DFT results

Compound & Space group & Method & Hole mass m$_h$ along the layers [m0] & Hole density-of-states effective mass [m0] & Effective density of states for holes at T = 300 K [cm^-3] & Energy separation to the next valence band of the same spin [eV] & Magnitude of the VBM offset between spin channels [eV] \\
\hline
Cr$_2$Se$_2$BrCl & Pmm2 & r²SCAN+rVV10 & 0.27 & 0.83 & 1.9e+19 & 0.15 & 0.04 \\
C8H5CoKO5 & C2/c & r²SCAN+rVV10 & 5.9 & 6.9 & 4.5e+20 & 0.00 & 0.13 \\
Ag(AsF$_6$)$_2$ & P$\bar{1}$ & r²SCAN+rVV10 & 26 & 12 & 1.1e+21 & 0.67 & 0.18 \\
PbEuI4 & P2/m & r²SCAN+rVV10 & 20 & 17 & 1.8e+21 & 0.00 & 2.38 \\
NH$_4$CuPO$_4$·H$_2$O & Pmn2$_1$ & r²SCAN+rVV10 & 1.4 & 2.9 & 1.2e+20 & 0.59 & 0.57 \\
VSBr & P21/m & r²SCAN+rVV10 & 2.8 & 1.4 & 4.3e+19 & 0.55 & 1.46 \\
C$_8$H$_{12}$CuN$_2$O$_8$S$_2$ & P2$_1$/c & r²SCAN+rVV10 & 6.3 & 7.6 & 5.3e+20 & 0.00 & 0.18 \\
UBr2Cl & #63 & r²SCAN+rVV10 & 1.4 & 5.0 & 2.8e+20 & 0.00 & 2.74 \\